β-GaAlO$_{3}$ [C2/m], biaxial ε$_{∥}$ = +2.4%, (010) plane by RPBE => volume 11 Å³ per atom
TiTa2Co9 [P4/mmm], at 10 GPa by LAK => volume 12 Å³ per atom